DFT results

Formula, Case, Theory, Remark, Result
CdTe (F-43m) with P on 3.12% of the Te sites (4.5×10²⁰ cm⁻³), "periodic array of neutral dopants, at the undoped r2SCAN+rVV10 lattice, no spin-orbit coupling", TASK on r2SCAN geometries, not checked against measurements, doping-induced valence band edge shift (aligned at the host cores) 0.055 eV; remaining spectral weight at the top of the valence band 97 %; fraction of the valence band edge state on phosphorus 4.1 %; E_C(doped) − E_C(undoped) with the host cores aligned 0.024 eV; unfolded spectral weight of the conduction band minimum 100 %; P contribution to the conduction band minimum 1.6 %
"Zn-doped 4H-SiC (P6₃mc, 1.3×10²¹ cm⁻³, 2.78% of C sites substituted)", "neutral dopant in a periodic supercell, hexagonal site with 4 Si neighbors, undoped r2SCAN lattice parameters, 3m site symmetry, without SOC", HSE06 on r2SCAN geometries, "not checked against measurements; another form is close in energy, and other methods may prefer it", doping-induced valence band edge shift (aligned at the host cores) -0.164 eV; remaining spectral weight at the top of the valence band 78 %; fraction of the valence band edge state on zinc 0.6 %; valence band edge spin splitting (minority minus majority) 0.032 eV; E_C(doped) − E_C(undoped) with the host cores aligned 0.057 eV; unfolded spectral weight of the conduction band minimum 92 %
3C-SiC crystal (F-43m) with 1.5×10²¹ selenium atoms per cubic centimeter incorporated on 3.12% of its silicon sites, "periodic impurity array (q = 0), undoped r2SCAN latt. params., site sym. -43m, w/o SOC", r²SCAN, "not checked against measurements; another form is close in energy, and other methods may prefer it", doping-induced valence band edge shift (aligned at the host cores) -0.097 eV; remaining spectral weight at the top of the valence band 99 %; fraction of the valence band edge state on selenium 0.5 %; E_C(doped) − E_C(undoped) with the host cores aligned -0.168 eV; unfolded spectral weight of the conduction band minimum 97 %; Se contribution to the conduction band minimum 8.3 %
α-Ga2O3 (R-3c) doped with Zr on 1.56% of the Ga sites (6.5×10²⁰ cm⁻³), "neutral dopants in a periodic supercell, undoped r2SCAN lattice parameters, without SOC", TASK on r2SCAN geometries, not checked against measurements, doping-induced valence band edge shift (aligned at the host cores) -0.029 eV; remaining spectral weight at the top of the valence band 97 %; fraction of the valence band edge state on zirconium 0.0 %; E_C(doped) − E_C(undoped) with the host cores aligned 0.020 eV; unfolded spectral weight of the conduction band minimum 98 %; Zr contribution to the conduction band minimum 0.2 %
"S-doped Si3Ge (P-4m2, 2.08% of Si sites substituted, 7.5×10²⁰ cm⁻³)", "ordered alloy, charge-neutral dopants repeated periodically, Si_2Ge_2-coordinated site, cell at the pristine-host r2SCAN lattice, site symmetry mm2 (C2v), spin-orbit omitted", r²SCAN, "not checked against measurements; another form is close in energy, and other methods may prefer it; its carriers are neither clearly free nor bound", doping-induced valence band edge shift (aligned at the host cores) -0.108 eV; remaining spectral weight at the top of the valence band 94 %; fraction of the valence band edge state on sulfur 2.1 %; E_C(doped) − E_C(undoped) with the host cores aligned -0.064 eV; unfolded spectral weight of the conduction band minimum 93 %; S contribution to the conduction band minimum 2.6 %
MgZnO2 (Pmc2₁) containing 6.6×10²⁰ cm⁻³ Nb dopants on Zn sites (Nb occupancy of 3.12% of the Zn sites), "ordered alloy, periodically repeated neutral dopants, lattice constants fixed at the undoped r2SCAN values, no SOC", r²SCAN, not checked against measurements, doping-induced valence band edge shift (aligned at the host cores) -0.014 eV; remaining spectral weight at the top of the valence band 92 %; fraction of the valence band edge state on niobium 0.0 %; valence band edge spin splitting (minority minus majority) 0.001 eV; E_C(doped) − E_C(undoped) with the host cores aligned -0.016 eV; unfolded spectral weight of the conduction band minimum 97 %
Br-doped 2H-MoS2 (P63/mmc) with 2.08% of S sites substituted (7.7×10²⁰ cm⁻³), "bulk layered crystal, periodic neutral dopants, undoped r2SCAN+rVV10 lattice, site symmetry 3m, no SOC", r2SCAN on r2SCAN+rVV10 geometries, "not checked against measurements; another form is close in energy, and other methods may prefer it; its carriers are neither clearly free nor bound", doping-induced valence band edge shift (aligned at the host cores) -0.020 eV; remaining spectral weight at the top of the valence band 99 %; fraction of the valence band edge state on bromine 0.2 %; valence band edge spin splitting (minority minus majority) 0.025 eV; E_C(doped) − E_C(undoped) with the host cores aligned -0.074 eV; unfolded spectral weight of the conduction band minimum 87 %
bulk AlAs (F-43m) in which 3.12% of the aluminum sites are occupied by cadmium (impurity density 6.8×10²⁰ cm⁻³), "neutral dopants in a periodic supercell, undoped r2SCAN lattice parameters, without SOC", LAK on r2SCAN geometries, not checked against measurements, doping-induced valence band edge shift (aligned at the host cores) 0.163 eV; remaining spectral weight at the top of the valence band 79 %; fraction of the valence band edge state on cadmium 6.1 %; E_C(doped) − E_C(undoped) with the host cores aligned 0.052 eV; unfolded spectral weight of the conduction band minimum 98 %; Cd contribution to the conduction band minimum 1.3 %
bulk GaSb (F-43m) in which 3.12% of the antimony sites are occupied by phosphorus (impurity density 5.5×10²⁰ cm⁻³), "regular array of uncharged dopant atoms, r2SCAN+rVV10-optimized cell of the undoped host, spin-orbit effects omitted", LAK on r2SCAN geometries, not checked against measurements, doping-induced valence band edge shift (aligned at the host cores) -0.030 eV; remaining spectral weight at the top of the valence band 98 %; fraction of the valence band edge state on phosphorus 1.1 %; E_C(doped) − E_C(undoped) with the host cores aligned -0.081 eV; unfolded spectral weight of the conduction band minimum 98 %; P contribution to the conduction band minimum 2.8 %
MgZnO2 (Pmc21) with Al on 12.5% of the Zn sites (2.6×10²¹ cm⁻³), "ordered alloy, periodic array of neutral dopants, at the undoped r2SCAN lattice, no spin-orbit coupling", r²SCAN, not checked against measurements, doping-induced valence band edge shift (aligned at the host cores) -0.093 eV; remaining spectral weight at the top of the valence band 78 %; fraction of the valence band edge state on aluminum 0.1 %; E_C(doped) − E_C(undoped) with the host cores aligned -0.095 eV; unfolded spectral weight of the conduction band minimum 99 %; Al contribution to the conduction band minimum 2.3 %
cubic SrTiO3 (Pm-3m) with Zr/(Zr+Ti) = 12.5% (2.1×10²¹ cm⁻³), "neutral dopants in a periodic supercell, undoped r2SCAN lattice parameters, without SOC", r²SCAN, not checked against measurements; forms that distort the whole host were lower, doping-induced valence band edge shift (aligned at the host cores) -0.056 eV; remaining spectral weight at the top of the valence band 99 %; fraction of the valence band edge state on zirconium 0.0 %; E_C(doped) − E_C(undoped) with the host cores aligned 0.052 eV; unfolded spectral weight of the conduction band minimum 74 %; Zr contribution to the conduction band minimum 0.7 %
anatase TiO2 (I41/amd) with Ge on 1.56% of the Ti sites (4.6×10²⁰ cm⁻³), "periodic array of neutral dopants, at the undoped r2SCAN lattice, no spin-orbit coupling", LAK on r2SCAN geometries, not checked against measurements, doping-induced valence band edge shift (aligned at the host cores) 0.002 eV; remaining spectral weight at the top of the valence band 100 %; fraction of the valence band edge state on germanium 0.0 %; E_C(doped) − E_C(undoped) with the host cores aligned 0.022 eV; unfolded spectral weight of the conduction band minimum 98 %; Ge contribution to the conduction band minimum 0.0 %